Calculated properties

Task: estimate the r2SCAN molecular dynamics result for the recoil ejection of F from the surface of hydroxylated monoclinic HfO2(-111) surface (terminal OH 2.3 nm⁻², bridging OH 2.3 nm⁻²) after OH-to-F substitution of 3.1 nm⁻² (kick along the outward normal to the F atom, which has 2 F-Hf bonds to the surface and lies 1.11 Å below the highest atom, 1.31 nm² cell at 0 K, one trajectory after a recoil of 8.337 eV) (remark: the fragment may still share charge with the slab where its flight was stopped).
Answer: normal kinetic energy of the F atom at 59.38 fs 1.77 eV